Li2MnSnS4 (Pc): calculated and measured properties

Density. In the lab it is 2.981 g/cm³ (β, monoclinic, calculated from X-ray cell). Calculations give 2.96 g/cm³ with DFT (r2SCAN) and 2.93 g/cm³ with DFT (PBE).